Relaxed structures from a DFT study of these cases:
- an O vacancy with added 2 H near the interface of amorphous Al2O3 on β-Ga2O3(-201)
- an O vacancy near the interface of amorphous Al2O3 on β-Ga2O3(-201)

They can include metastable forms and reference structures, such as a clean host or a free molecule. Learned potentials proposed many of the starting structures, and made any amorphous part.

A periodic cell (Al48Ga60H2O161, charge +1, net moment 1 μB), relaxed in HSE06:
271
Lattice="10.5862 0 0 0.3246 10.5813 0 0 0 25.3893" pbc="T T T"
Al 0.463 9.936 0.022
Ga 5.971 8.684 0.112
Ga 3.679 6.654 0.203
Ga 9.879 2.252 0.347
Ga 7.836 0.143 0.418
Ga 1.689 4.234 0.429
O 3.376 4.853 0.814
O 5.449 6.941 0.768
O 7.605 9.077 1.026
O 0.99 2.671 1.076
O 0.401 5.515 1.064
O 4.764 9.948 1.101
O 9.596 0.465 1.173
O 3.886 1.905 1.235
O 6.213 4.011 1.154
O 8.394 6.13 1.164
O 6.653 1.428 1.261
O 2.618 7.682 1.281
O 10.489 8.488 1.312
O 1.85 10.424 1.314
O 8.826 3.379 1.421
Ga 6.455 5.886 2.001
Ga 4.34 3.757 2.072
Ga 3.218 9.268 2.147
Ga 2.078 1.597 2.221
Ga 1.044 7.177 2.226
Ga 8.692 8.024 2.175
Ga 5.071 0.787 2.401
Ga 7.27 2.898 2.467
Ga 9.382 4.944 2.469
Ga 10.848 10.103 2.622
O 4.943 5.305 3.111
O 7.12 7.358 3.141
O 2.767 3.207 3.155
O 3.322 0.381 3.294
O 5.508 2.518 3.331
O 9.899 6.708 3.258
O 7.673 4.63 3.36
O 2.077 6.027 3.43
O 4.289 8.182 3.419
O 1.499 8.818 3.388
O 9.255 9.448 3.442
O 0.625 1.077 3.473
O 6.448 10.252 3.51
O 8.319 1.769 3.6
O 10.525 3.936 3.572
Ga 3.792 6.487 3.94
Ga 5.99 8.529 4.002
Ga 7.79 0.102 4.132
Ga 10.007 2.267 4.12
Ga 1.666 4.352 4.059
Ga 3.226 0.5 5.144
Ga 9.777 6.85 5.122
Ga 5.391 2.635 5.183
Ga 7.574 4.753 5.201
Ga 1.426 8.909 5.217
O 4.913 0.952 5.733
O 9.273 5.19 5.744
O 0.866 7.255 5.744
O 7.081 3.073 5.76
O 3.091 9.418 5.75
O 1.511 4.468 5.934
O 3.688 6.586 5.857
O 5.883 8.693 5.896
O 10.835 10.121 5.926
O 7.695 0.241 5.981
O 2.099 1.694 5.97
O 9.89 2.379 5.978
O 4.246 3.816 5.964
O 6.435 5.938 5.969
O 8.63 8.017 5.956
Ga 0.54 1.095 6.909
Ga 4.868 5.366 6.936
Ga 1.917 6.208 6.946
Ga 4.125 8.336 6.927
Ga 9.27 9.55 6.917
Ga 8.124 2.007 6.985
Ga 2.692 3.239 6.978
Ga 10.306 4.12 6.982
Ga 7.067 7.476 6.96
Ga 6.276 10.469 6.972
O 9.39 0.701 7.879
O 6.584 1.436 8.034
O 0.917 2.891 7.997
O 8.741 3.535 8.03
O 3.117 5.012 7.984
O 0.358 5.645 8.015
O 5.293 7.117 7.971
O 2.556 7.752 7.951
O 7.475 9.231 7.99
O 4.731 9.884 7.985
O 1.548 0.04 8.213
O 3.726 2.181 8.231
O 5.902 4.311 8.233
O 8.093 6.416 8.241
O 10.291 8.518 8.223
Ga 3.241 0.493 8.763
Ga 5.407 2.633 8.786
Ga 7.593 4.749 8.795
Ga 9.79 6.846 8.79
Ga 1.418 8.925 8.761
Ga 9.434 0.713 9.696
Ga 0.75 3.069 9.848
Ga 2.98 5.159 9.841
Ga 5.172 7.262 9.825
Ga 7.342 9.409 9.842
H 8.331 1.934 10.121
O 0.39 1.342 10.397
O 2.454 3.496 10.406
O 4.667 5.601 10.422
O 6.854 7.722 10.41
O 9.054 9.789 10.414
O 3.141 0.638 10.636
O 4.003 8.434 10.616
O 1.261 9.087 10.629
O 5.864 0.014 10.651
O 5.282 2.786 10.668
O 10.179 4.238 10.686
O 7.475 4.846 10.685
O 1.834 6.349 10.661
O 9.66 6.986 10.672
H 7.693 2.175 10.78
Ga 4.628 9.96 11.613
Ga 1.38 0.272 11.65
Ga 3.483 2.443 11.654
Ga 5.672 4.56 11.702
Ga 0.285 5.796 11.675
Ga 7.864 6.711 11.7
Ga 2.46 7.875 11.667
Ga 10.097 8.735 11.684
Ga 6.314 1.538 11.809
Ga 8.663 3.879 11.883
O 1.963 1.827 12.636
O 10.703 10.303 12.618
O 4.105 3.981 12.652
O 6.313 6.104 12.671
O 8.515 8.218 12.663
O 2.874 9.611 12.676
O 7.518 0.471 12.81
O 4.683 1.207 12.764
O 9.676 2.567 12.757
O 6.929 3.348 12.785
O 9.101 5.491 12.824
O 0.68 7.548 12.794
O 5.672 8.929 12.841
O 1.272 4.694 12.863
O 3.456 6.851 12.956
Ga 9.212 0.899 13.358
Ga 0.787 3.01 13.376
Ga 7.35 9.381 13.431
Ga 2.945 5.161 13.472
Ga 5.15 7.287 13.479
Al 2.779 9.744 14.451
Al 4.635 1.232 14.577
Al 6.872 3.416 14.604
Al 0.555 7.67 14.621
Al 9.131 5.547 14.659
O 4.43 10.167 14.946
O 6.276 1.781 14.993
O 1.279 0.261 15.138
O 8.552 3.909 15.057
O 0.185 6.008 15.133
O 9.069 0.993 15.18
O 0.694 2.904 15.192
O 5.651 4.572 15.239
O 2.153 8.256 15.175
O 2.857 5.057 15.274
O 7.994 6.717 15.34
O 5.325 7.403 15.316
O 7.249 9.524 15.261
O 3.497 2.337 15.384
O 9.969 8.78 15.406
Al 1.821 1.726 16.015
Al 6.419 6.12 15.966
Al 7.284 0.705 16.131
Al 4.042 3.925 16.133
Al 9.633 2.758 16.211
Al 5.544 9.081 16.177
Al 10.488 10.378 16.177
Al 1.364 5.196 16.472
Al 8.446 8.323 16.451
O 5.61 0.16 17.045
O 7.946 2.314 17.012
Al 2.321 8.344 16.989
O 0.092 1.399 17.117
O 10.492 4.189 17.18
O 8.694 10.237 17.246
O 6.73 8.097 17.343
O 3.934 9.072 17.263
O 6.929 5.269 17.409
O 1.487 6.816 17.353
O 2.579 1.053 17.549
O 2.66 4.225 17.451
O 1.02 9.494 17.451
O 5.09 3.533 17.679
O 9.297 7.21 17.715
Al 4.068 0.161 17.922
Al 6.97 3.418 18.093
Al 1.053 0.455 18.297
Al 8.213 5.95 18.38
Al 3.816 4.132 18.749
Al 0.317 7.423 18.708
Al 7.78 0.52 18.853
Al 10.219 4.106 18.916
O 8.467 4.254 18.97
Al 6.614 8.265 19.127
O 6.629 1.912 19.154
O 10.687 5.749 19.558
O 2.099 7.915 19.619
O 4.362 0.45 19.664
O 4.171 5.576 19.677
O 7.474 6.805 19.731
O 4.912 8.347 19.714
O 7.539 9.621 19.72
O 0.46 2.869 19.85
O 9.138 0.681 19.9
O 10.299 8.589 19.928
O 1.157 0.179 19.959
O 3.479 2.941 20.004
Al 3.599 7.186 20.133
Al 5.215 2.069 20.276
Al 1.93 3.064 20.819
Al 1.228 9.11 20.848
Al 4.409 9.72 20.797
Al 10.52 1.272 20.916
Al 9.058 9.597 20.883
O 5.805 3.72 20.962
Al 5.024 5.301 21.347
Al 0.315 5.814 21.309
Al 7.981 6.492 21.406
O 1.656 4.654 21.664
O 9.232 5.231 21.838
O 4.087 6.865 21.81
O 2.911 9.424 21.763
O 8.648 8.024 21.927
O 10.597 10.236 21.925
O 5.409 1.473 21.967
O 1.558 1.824 21.954
O 0.903 7.313 21.999
O 6.402 6.239 22.081
O 5.536 9.322 22.084
O 9.488 2.203 22.242
O 8.143 10.535 22.329
Al 6.158 0.066 22.749
Al 5.603 3.131 22.757
O 4.283 4.402 22.761
Al 5.48 7.648 22.825
Al 8.884 3.729 22.903
Al 9.259 0.642 23.22
Al 2.642 4.755 23.161
O 7.186 3.69 23.487
Al 3.103 9.406 23.553
Al 1.73 1.717 23.676
Al 0.978 7.366 23.73
Al 8.625 8.296 23.672
O 6.916 7.971 23.984
O 3.048 0.529 24.096
O 2.051 3.406 24.142
O 2.194 6.127 24.21
O 9.864 7.041 24.239
O 4.266 8.157 24.186
O 1.526 8.946 24.26
O 0.234 1.024 24.36
O 5.266 2.412 24.401
O 9.74 4.146 24.412
O 9.415 9.726 24.406
O 6.19 10.496 24.5
O 8.259 1.669 24.683
Al 4.484 0.968 25.136
Al 6.815 2.868 25.137
Al 9.584 5.658 25.293

A periodic cell (Al48Ga60H2O161), relaxed in HSE06:
271
Lattice="10.5862 0 0 0.3246 10.5813 0 0 0 25.3893" pbc="T T T"
Al 0.463 9.935 0.022
Ga 5.968 8.683 0.113
Ga 3.68 6.65 0.207
Ga 9.876 2.25 0.348
Ga 7.835 0.145 0.418
Ga 1.689 4.232 0.434
O 3.377 4.849 0.809
O 5.45 6.937 0.763
O 7.607 9.075 1.016
O 0.988 2.665 1.067
O 0.405 5.516 1.056
O 4.763 9.947 1.097
O 9.595 0.464 1.169
O 3.883 1.903 1.233
O 6.207 4.013 1.156
O 8.394 6.129 1.159
O 6.65 1.431 1.254
O 2.616 7.683 1.272
O 10.492 8.49 1.302
O 1.85 10.422 1.306
O 8.813 3.384 1.405
Ga 6.452 5.884 2.009
Ga 4.339 3.756 2.077
Ga 2.077 1.595 2.22
Ga 1.045 7.177 2.225
Ga 8.692 8.023 2.171
Ga 3.216 9.266 2.151
Ga 5.065 0.787 2.407
Ga 7.265 2.9 2.473
Ga 9.373 4.946 2.473
Ga 10.848 10.1 2.621
O 2.761 3.208 3.145
O 4.938 5.306 3.109
O 7.118 7.36 3.133
O 9.902 6.715 3.244
O 3.318 0.378 3.292
O 5.501 2.517 3.327
O 7.668 4.632 3.359
O 2.08 6.021 3.418
O 4.293 8.173 3.407
O 1.504 8.815 3.378
O 9.252 9.448 3.427
O 0.626 1.077 3.458
O 10.53 3.926 3.545
O 6.45 10.245 3.494
O 8.326 1.759 3.575
Ga 3.789 6.485 3.951
Ga 5.988 8.527 4.007
Ga 7.788 0.1 4.131
Ga 10.008 2.264 4.116
Ga 1.663 4.351 4.061
Ga 9.777 6.866 5.115
Ga 3.22 0.5 5.15
Ga 5.385 2.635 5.189
Ga 7.58 4.746 5.216
Ga 1.435 8.904 5.216
O 4.912 0.945 5.716
O 7.085 3.055 5.726
O 9.29 5.196 5.695
O 0.876 7.246 5.723
O 3.106 9.405 5.731
O 1.51 4.466 5.928
O 3.686 6.583 5.858
O 8.629 8.028 5.943
O 5.882 8.687 5.892
O 10.839 10.115 5.893
O 7.684 0.24 5.968
O 2.092 1.695 5.962
O 9.896 2.378 5.96
O 4.236 3.817 5.957
O 6.435 5.936 5.967
Ga 0.529 1.087 6.913
Ga 4.864 5.365 6.943
Ga 4.122 8.339 6.943
Ga 9.277 9.56 6.92
Ga 8.132 2.004 6.989
Ga 2.682 3.235 6.988
Ga 10.309 4.128 6.962
Ga 1.914 6.213 6.956
Ga 7.067 7.482 6.962
Ga 6.278 10.475 6.974
O 9.401 0.67 7.844
O 8.704 3.611 7.908
O 2.544 7.762 7.946
O 6.574 1.446 8.013
O 0.903 2.888 7.995
O 3.109 5.009 7.987
O 0.353 5.65 7.996
O 5.287 7.116 7.975
O 7.475 9.23 7.982
O 4.731 9.888 7.977
O 1.569 0.028 8.181
O 3.73 2.176 8.22
O 5.893 4.31 8.224
O 8.09 6.425 8.229
O 10.291 8.507 8.209
Ga 3.243 0.493 8.768
Ga 5.406 2.636 8.802
Ga 7.581 4.759 8.794
Ga 9.788 6.842 8.786
Ga 1.402 8.939 8.766
Ga 9.354 0.857 9.706
H 8.679 2.214 9.685
Ga 5.179 7.252 9.841
Ga 7.37 9.404 9.842
Ga 0.736 3.028 9.864
Ga 2.972 5.139 9.856
O 0.431 1.285 10.381
O 2.446 3.472 10.404
O 4.659 5.593 10.429
O 6.867 7.719 10.402
O 9.062 9.86 10.407
O 5.88 0.002 10.642
O 3.159 0.627 10.635
O 4.008 8.424 10.628
O 1.262 9.066 10.63
O 5.264 2.793 10.669
O 10.162 4.204 10.686
O 7.459 4.862 10.673
O 1.818 6.322 10.671
O 9.658 6.985 10.659
H 7.727 2.233 11.144
Ga 4.647 9.966 11.611
Ga 1.378 0.265 11.654
Ga 3.505 2.431 11.652
Ga 5.66 4.558 11.742
Ga 0.244 5.757 11.674
Ga 7.867 6.672 11.694
Ga 2.446 7.859 11.662
Ga 10.089 8.747 11.66
Ga 6.405 1.532 11.751
Ga 8.586 3.751 11.833
O 8.515 8.201 12.646
O 10.706 10.286 12.637
O 4.729 1.214 12.745
O 1.982 1.815 12.651
O 4.075 3.984 12.662
O 6.288 6.139 12.66
O 2.875 9.611 12.675
O 9.68 2.555 12.81
O 9.083 5.444 12.802
O 0.667 7.54 12.787
O 7.495 0.44 12.899
O 6.868 3.475 12.88
O 1.251 4.683 12.873
O 5.659 8.935 12.859
O 3.433 6.852 12.969
Ga 9.201 0.88 13.363
Ga 0.792 2.993 13.382
Ga 7.349 9.343 13.442
Ga 2.919 5.16 13.472
Ga 5.128 7.293 13.481
Al 2.784 9.752 14.444
Al 4.651 1.249 14.549
Al 6.851 3.449 14.647
Al 9.119 5.529 14.632
Al 0.547 7.667 14.6
O 6.273 1.801 15.041
O 4.431 10.189 14.955
O 8.543 3.908 15.113
O 10.755 6.008 15.133
O 1.283 0.257 15.152
O 9.073 0.992 15.199
O 0.706 2.904 15.209
O 2.148 8.259 15.164
O 5.624 4.6 15.289
O 2.838 5.057 15.278
O 7.99 6.709 15.339
O 5.311 7.414 15.321
O 7.249 9.501 15.279
O 3.506 2.342 15.385
O 9.971 8.777 15.406
Al 1.836 1.726 16.014
Al 6.411 6.147 15.996
Al 7.297 0.696 16.127
Al 4.037 3.934 16.137
Al 9.636 2.749 16.218
Al 5.544 9.084 16.173
Al 10.49 10.374 16.18
Al 8.449 8.315 16.441
Al 1.354 5.192 16.465
Al 2.321 8.34 16.968
O 5.628 0.135 17.075
O 0.096 1.391 17.13
O 7.962 2.282 17.065
O 10.498 4.185 17.192
O 8.701 10.218 17.248
O 6.723 8.061 17.341
O 3.93 9.069 17.263
O 6.93 5.263 17.425
O 1.491 6.814 17.354
O 2.664 4.23 17.46
O 1.022 9.481 17.458
O 2.587 1.052 17.553
O 5.092 3.521 17.701
O 9.299 7.208 17.718
Al 4.074 0.156 17.922
Al 6.971 3.413 18.109
Al 1.062 0.446 18.294
Al 8.216 5.949 18.383
Al 0.321 7.429 18.701
Al 7.781 0.532 18.834
Al 3.817 4.13 18.755
Al 10.221 4.108 18.921
O 8.471 4.257 18.987
Al 6.617 8.266 19.12
O 6.626 1.914 19.177
O 10.691 5.752 19.561
O 2.098 7.912 19.633
O 4.356 0.452 19.669
O 4.173 5.575 19.685
O 7.476 6.808 19.734
O 4.914 8.347 19.715
O 7.539 9.625 19.71
O 9.133 0.682 19.898
O 0.457 2.873 19.861
O 10.299 8.589 19.93
O 1.156 0.179 19.96
O 3.477 2.945 20.017
Al 3.601 7.186 20.133
Al 5.21 2.07 20.282
Al 1.927 3.066 20.827
Al 1.227 9.111 20.849
Al 4.408 9.719 20.797
Al 10.516 1.273 20.911
Al 9.054 9.603 20.873
O 5.803 3.723 20.974
Al 0.315 5.819 21.31
Al 5.025 5.303 21.352
Al 7.982 6.495 21.406
O 1.655 4.658 21.67
O 9.232 5.234 21.84
O 4.089 6.869 21.812
O 2.911 9.428 21.766
O 8.646 8.029 21.927
O 10.595 10.239 21.922
O 5.402 1.475 21.974
O 1.557 1.824 21.959
O 0.9 7.316 22.005
O 6.403 6.241 22.084
O 5.537 9.323 22.082
O 9.486 2.206 22.241
O 8.141 10.539 22.326
Al 6.157 0.069 22.748
Al 5.602 3.134 22.764
O 4.284 4.409 22.77
Al 5.482 7.651 22.825
Al 8.883 3.73 22.903
Al 9.259 0.643 23.218
Al 2.642 4.758 23.166
O 7.187 3.692 23.493
Al 3.103 9.408 23.555
Al 1.73 1.717 23.68
Al 0.977 7.368 23.734
Al 8.625 8.296 23.672
O 6.916 7.972 23.983
O 3.049 0.531 24.098
O 2.052 3.407 24.143
O 2.196 6.132 24.209
O 9.863 7.04 24.239
O 4.269 8.162 24.185
O 1.526 8.948 24.258
O 0.233 1.024 24.357
O 5.268 2.413 24.406
O 9.744 4.147 24.406
O 9.415 9.726 24.401
O 6.19 10.496 24.498
O 8.259 1.666 24.678
Al 4.487 0.967 25.14
Al 6.817 2.867 25.146
Al 9.585 5.655 25.293
